Computed values

* Si(001)-2×1 with adsorbed H on all spectator sites, band of the umbrella of SiH3 bonded to Si (2 modes per cell) at the reacting site after the step Si2H6(g) → SiH3* + SiH3* (at the two atoms of one dimer (bare Si and bare Si)), slab model with a cell area of 2.4 nm²: r2SCAN+rVV10 (remark: not checked against measurements; this method's intensities are noisy on Si and Ge, and weak ones by twofold or more; the product may have lower forms) infrared intensity (per cell, field normal to the surface) 200 km/mol
* amorphous SiO2 with a surface OH density of 4.1 nm⁻², band of the skeletal bend at CH bonded to two C and Hf (the lower in wavenumber of 2 such; 2 modes per cell) at the reacting site before the step O-H* + O-Hf(C5H5)(NMe2)2* → (O)2Hf(C5H5)(NMe2)* + HNMe2 (earlier: HfCp(NMe2)3 binds at O-H and loses NMe2 as HNMe2), slab model with a cell area of 1.5 nm²: r2SCAN+rVV10 (remark: not checked against measurements; one small patch, and a learned potential made the glass) infrared intensity (per cell, field normal to the surface) 0.4 km/mol